Simulation summary

[MACE-MPA-0 (machine-learned potential)] zinc-blende ZnS [F-43m], +0.75% uniaxial strain along [111]: ΔE vs. the undeformed cell = 0.406 meV atom⁻¹, applied uniaxial stress (σ > 0 for tension) = 0.857 GPa
[PBEsol] zinc-blende ZnSe [F-43m], -2.4% uniaxial strain along [001], other dimensions held: ΔE vs. the undeformed cell = 4.280 meV atom⁻¹, applied uniaxial stress (σ > 0 for tension) = -2.223 GPa
[PET-OMAD-S (machine-learned potential)] stishovite (SiO2) [P42/mnm], uniaxial strain ε = -1.2% along [110]: ΔE vs. the undeformed cell = 2.009 meV atom⁻¹, applied uniaxial stress (σ > 0 for tension) = -6.974 GPa
[PET-OMat-S (machine-learned potential)] Au1 Cs1 [Pm-3m], -1% equibiaxial strain in (001): ΔE vs. the undeformed cell = 0.571 meV atom⁻¹, mean in-plane normal stress in the tension-positive convention = -0.224 GPa
[GFN1-xTB (tight binding)] rock salt PbSe, uniaxial strain ε = +1.2% along [001]: ΔE vs. the undeformed cell = 3.232 meV atom⁻¹, applied uniaxial stress (σ > 0 for tension) = 3.240 GPa
[MEAM (force field)] fcc Ir [Fm-3m], +2.4% uniaxial strain along [001]: ΔE vs. the undeformed cell = 11.18 meV atom⁻¹, applied uniaxial stress (σ > 0 for tension) = 10.60 GPa
[PET-OMat-S (machine-learned potential)] T2-MgAl2C2, uniaxial strain ε = -2% along [11-20]: ΔE vs. the undeformed cell = 3.353 meV atom⁻¹, applied uniaxial stress (σ > 0 for tension) = -4.957 GPa
[LDA] AlB2N3 [I-4m2], -1% biaxial strain in the (100) plane: ΔE vs. the undeformed cell = 3.930 meV atom⁻¹, mean in-plane normal stress in the tension-positive convention = -8.414 GPa
[rev-vdW-DF2] zinc blende InP [F-43m], uniaxial strain ε = -3% along [001]: ΔE vs. the undeformed cell = 3.754 meV atom⁻¹, applied uniaxial stress (σ > 0 for tension) = -1.461 GPa
[SevenNet-l3i5+D3(BJ) (machine-learned potential)] α-Mg3Sb2, +1.5% equibiaxial strain in (0001): ΔE vs. the undeformed cell = 2.896 meV atom⁻¹, mean in-plane normal stress in the tension-positive convention = 1.171 GPa
[GFN1-xTB (tight binding)] Ge5 Si1 [P3m1], +2.25% equibiaxial strain in (11-20): ΔE vs. the undeformed cell = 9.669 meV atom⁻¹, mean in-plane normal stress in the tension-positive convention = 2.737 GPa
[GFN1-xTB (tight binding)] W [Im-3m], -3% biaxial strain in the (001) plane, other dimensions held: ΔE vs. the undeformed cell = 68.69 meV atom⁻¹, mean in-plane normal stress in the tension-positive convention = -23.53 GPa
[PET-MAD-S 1.6+D3(BJ) (machine-learned potential)] Ga1 In1 N2 [P3m1], -2% equibiaxial strain in (0001): ΔE vs. the undeformed cell = 11.09 meV atom⁻¹, mean in-plane normal stress in the tension-positive convention = -6.890 GPa
[GFN1-xTB (tight binding)] zinc blende BeTe, +3.6% biaxial strain in (110), no Poisson relaxation: ΔE vs. the undeformed cell = 35.59 meV atom⁻¹, mean in-plane normal stress in the tension-positive convention = 6.862 GPa
[PBE] O3 Pb1 Ti1 [P4mm], +0.75% equibiaxial strain in (001) (remark: doubtful: it relaxed to a cell whose proportions differ from the given one's by over 8%): ΔE vs. the undeformed cell = 0.784 meV atom⁻¹, mean in-plane normal stress in the tension-positive convention = 1.198 GPa
[r2SCAN+D3(BJ)] 2H-SnS2 [P-3m1], -1% equibiaxial strain in (0001): ΔE vs. the undeformed cell = 2.650 meV atom⁻¹, mean in-plane normal stress in the tension-positive convention = -1.711 GPa